formula & case & functional & mixing enthalpy ΔH_mix with respect to GeP and GeAs in the same 2D structure [meV per atom] \\
\hline
Ge6As5P & 2D sheet & MACE-MPA-0+D3(BJ) (machine-learned potential) & 1.098 \\
ordered GeAs0.5P0.5 & 2D sheet & revPBE & 4.748 \\